At the rev-vdW-DF2 level, AlBAs2 [C2/m] shows an average As-site bond length (first coordination sphere) of 2.118 angstrom.
At the r2SCAN+D3(BJ) level, AlB4N3As2 [Cm] shows an average As-site bond length (first coordination sphere) of 1.933 angstrom.
According to r²SCAN, MoHfAs2O2 [C2/m] has an average As-site bond length (first coordination sphere) of 2.524 angstrom.
At the GGA-PBEsol level, PbHgAuAs2 [Cm] shows an average As-site bond length (first coordination sphere) of 2.537 angstrom.
According to DFT-LDA, Al3B5As8 [Cm] has an average As-site bond length (first coordination sphere) of 2.080 angstrom.
At the GGA-PBEsol level, InGa2BAs4 [Pm] shows an average As-site bond length (first coordination sphere) of 2.371 angstrom.
At the r2SCAN+rVV10 level, GaInAsSb [Cm] shows an average As-site bond length (first coordination sphere) of 2.575 angstrom.
According to PBE+D3(BJ), AlB5N5As [Cm] has an average As-site bond length (first coordination sphere) of 2.056 angstrom.